Simulation summary

A (111̄)-oriented surface of K₂Sn₂Se₅ in C2/c was studied in r2SCAN+rVV10, where its surface energy γ equals 0.3 J/m^2. Within r2SCAN, a (110)-oriented surface of YCuSi₂ in Cmcm is found to have a workfunction of 3.0 eV.